Computed values

r²SCAN gives Ruddlesden-Popper Ba2ZrO4 an isochoric specific heat at 298 K of 0.349 J/(g K). r²SCAN + SOC predicts that Cu2SiTe2Se (Cmc21) (remark: The undoped crystal's own electrons and holes change the coefficient by 10 μV/K or more up to 10¹⁹ per cm³ at 600 K and up to 10²⁰ at 900 K, and the second set's often at heavier doping and lower temperature too. Those values, of which some even have their sign reversed, hang on the gap, and on giving electrons and holes the same relaxation time. r2SCAN usually makes a gap too narrow. HSE06 gives these bands a gap of 0.94 eV) has a undoped Seebeck coefficient with scattering by density of states (300 K) of -395 μV/K, a undoped Seebeck coefficient with scattering by density of states (600 K) of -219 μV/K and a undoped Seebeck coefficient with scattering by density of states (900 K) of -130 μV/K. HSE06 + SOC gives free holes in BaYAgTe3 (No. 63) a highest power factor over relaxation time (with a coefficient of at least 100 microvolt per K, 300 K) of 2.7 ×10¹⁰ W/(m K² s). r²SCAN gives Hf2(AsO4)2(SO4) (No. 9) a powder d of 0.19 pm/V, a largest d with pump and harmonic polarised alike of 0.40 pm/V and a Miller ratio of 0.034 pm/V. HSE06 + SOC predicts that Bi3AsS6 (No. 11) has a undoped Seebeck coefficient with scattering by density of states (600 K) of -786 μV/K and a undoped Seebeck coefficient with scattering by density of states (900 K) of -535 μV/K. r²SCAN + SOC predicts that conduction electrons in Sn5TeSe4 (No. 12) (remark: The undoped crystal's own electrons and holes change the coefficient by 10 μV/K or more up to 10¹⁸ per cm³ at 300 K, up to 10¹⁹ at 600 K and up to 10²⁰ at 900 K, and the second set's often at heavier doping and lower temperature too. Those values hang on the gap, and on giving electrons and holes the same relaxation time. r2SCAN usually makes a gap too narrow. HSE06 gives these bands a gap of 0.14 eV) has a Seebeck coefficient at 900 K (doping 1e+18 per cm³) of -3 μV/K, a Seebeck coefficient at 900 K (doping 1e+19 per cm³) of -32 μV/K, a Seebeck coefficient at 900 K (doping 1e+20 per cm³) of -166 μV/K and a Seebeck coefficient at 900 K (doping 1e+21 per cm³) of -83 μV/K. r²SCAN+rVV10 predicts that CrPSe3S (No. 12) has a mean on site force constant (Cr) of 176 N/m, a mean on site force constant (P) of 284 N/m, a mean on site force constant (Se) of 138 N/m and a mean on site force constant (S) of 139 N/m. r²SCAN and HSE06 gives Ba2Mn2OSe2F2 (No. 139) a highest polar longitudinal frequency of 431 cm-1.